DFT results

ωB97X-D3(BJ) gives gaseous Ni(OH)(hfac)⁻ (doublet, anion of: (hexafluoroacetylacetonato)(hydroxo)nickel) a Hirshfeld partial charge on nickel of 0.03 e, a Hirshfeld charge on the hydroxyl group of -0.43 e, a q_Hirshfeld(hfac) of -0.60 e, a Hirshfeld spin on Ni of 0.95, a Hirshfeld fragment spin population ρ_spin of the hydroxo ligand of 0.05 and a stockholder spin population of the hfac ligand of 0.00.